First-principles data

formula  system  functional  remark  result
Pca2_1 ZrO₂ (101) slab in vacuum (8 cation layers)  polar axis c, with 3 × (O added as a peroxide) on each face per 37 Å² cell  one-shot HSE06 on r²SCAN+rVV10 orbitals and geometries  not checked against measurements  parent bulk phase energy with the monoclinic (P21/c) bulk set to zero 62.4 meV per cation; ionisation energy change ΔIE from the bare film (bulk band-edge reference, two-face average) 1.27 eV
Pca2_1 HfO₂ (101) slab in vacuum (8 cation layers)  polar axis c, with 1 × (3 O replaced by 2 N) on each face per 36 Å² cell, faces named by its polarization as cut  one-shot HSE06 on r²SCAN+rVV10 orbitals and geometries  not checked against measurements  parent bulk phase energy with the monoclinic (P21/c) bulk set to zero 71.9 meV per cation
a free-standing (112) film of 8 cation layers cut from tetragonal (P42/nmc) Hf0.5Zr0.5O2  indexed on a 3.6 × 3.6 × 5.2 Å cell, Hf and Zr in alternate planes, with 1 × (O replaced by 2 F) on each face per 37 Å² cell  r²SCAN+rVV10  not checked against measurements  parent bulk phase energy with the monoclinic (P21/c) bulk set to zero 94.9 meV per cation